DFT results

WC predicts that Co₁₀NiAg intermetallic in P3m1, #156 has a density of states N(E) averaged over approximately E_F ± 0.4 eV of 0.958 states/eV per atom, a near-E_F spin polarization of -59.88 % and a largest atomic spin magnetic moment of 1.753 Bohr magnetons.

PET-OMAD-S (machine-learned potential) predicts that HfWCN in P3m1, #156 has a G_VRH of 172.4 GPa, a VRH-averaged elastic modulus E of 430.6 GPa, an elastic constant C11 of 523.8 GPa, an elastic constant C12 of 140.4 GPa, an elastic constant C13 of 154.6 GPa and an elastic constant C33 of 639.7 GPa.